bare Ir(111) surface, surface Ir atom (bonded to 9 Ir, and to O of the adsorbate; 0.1 Å above the adsorbate-free surface's top heavy atom) beside intact adsorbed MoO2Cl2, areal coverage of 0.98 per square nanometer; r2SCAN+rVV10 (remark: partly dissociated, with a bond stretched by over 18%; at best metastable, as a reacted form is lower); Ir-Ir bond length (min): 2.69 Å; length of the longest iridium–iridium bond: 2.80 Å; iridium–oxygen bond distance to the adsorbate: 2.06 Å